Simulation summary

rhombohedral BiAs₃ (space group No. 166) | r²SCAN | shear modulus G: 13 GPa | Young's modulus: 35 GPa
cubic Mg₄Ir₇Ge₆ (space group No. 229) | r²SCAN | shear modulus G: 83 GPa | Young's modulus: 216 GPa